[harmonic transition-state theory on optB88-vdW//rev-vdW-DF2] bond scission in Ni(CH2CHCH2)2* to give Ni(CH2CHCH2)* and CH2CHCH2* on Si-terminated NiSi2(111) with a pre-existing Ni adlayer of 15.6 atoms per nm², 1.15 nm² cell (remark: the same calculation in rev-vdW-DF2 missed its lab check on clean surfaces' barriers; an earlier saddle may be higher): log10 of the backward rate constant in s⁻¹ (300 °C, per site at unit coverages) = 11.0, log10 of the reaction probability per collision from the gas (300 °C) = 0.0
[harmonic transition-state theory on RPBE//rev-vdW-DF2] splitting of chemisorbed Si2H6 into adsorbed SiH3SiH2 and a hydrogen adatom on Si-terminated Mo5Si3(110) (remark: it probably has a faster way to split; no saddle, as the path falls straight to the products; a reactant or product has no intact minimum): log10 of the backward rate constant in s⁻¹ (300 °C, per site at unit coverages) = 8.2
[harmonic transition-state theory on rev-vdW-DF2] TaBr* → Ta* + Br* on Al-terminated Al3Ta(110) with 6.5 Al/nm² preadsorbed, 1.4 nm² cell (remark: this method missed its lab check on clean surfaces' barriers; an adsorbed state may be short-lived; the barrier may be too high, as the path starts above the reactants' lowest state; the surface itself rearranges): log10 of the backward rate constant in s⁻¹ (300 °C, per site at unit coverages) = 9.0
[harmonic transition-state theory on RPBE//rev-vdW-DF2] reaction Ni(tmeda)Cl2* + Al(CH3)2* → Ni(tmeda)Cl* + Al(CH3)2Cl* on Ni(111), tmeda: tetramethylethylenediamine (remark: a bond is so stretched that an adsorbate may be little more than its pieces; a pose with a barely broken bond is lower; the path may rise further; only an estimate, as no saddle converged): log10 of the backward rate constant in s⁻¹ (300 °C, per site at unit coverages) = 6.4
[harmonic transition-state theory on rev-vdW-DF2] dissociation of adsorbed SiH3SiHSiH3 into adsorbed SiH3SiH and SiH3 on Ni/Si-terminated NiSi(010) (lattice parameters b < a < c) (remark: this method missed its lab check on barriers; a pose with a barely broken bond is lower; the surface itself rearranges): log10 of the backward rate constant in s⁻¹ (300 °C, per site at unit coverages) = 6.6
[harmonic transition-state theory on RPBE//rev-vdW-DF2] SiF(CH3)3* → Si(CH3)3* + F* on Pt(111): log10 of the backward rate constant in s⁻¹ (300 °C, per site at unit coverages) = 9.0, log10 of the reaction probability per collision from the gas (300 °C) = -22.3
[harmonic transition-state theory on rev-vdW-DF2] reaction Rh(MeCp)(chd)* + O* → Rh(cyclo[C(CH2)CHCHCHCH])(chd)* + OH* on Rh(111), chd: 1,3-cyclohexadiene (remark: this method missed its lab check on barriers; an adsorbate's ring lies on the surface, and has nearly left its metal): log10 of the backward rate constant in s⁻¹ (300 °C, per site at unit coverages) = -11.8
[harmonic transition-state theory on optB88-vdW//rev-vdW-DF2] SiIN(CH3)2* dissociating to N(CH3)2* + SiI* on Mo/Si-terminated tetragonal MoSi2 (110) (remark: the same calculation in rev-vdW-DF2 missed its lab check on barriers): log10 of the backward rate constant in s⁻¹ (300 °C, per site at unit coverages) = 6.4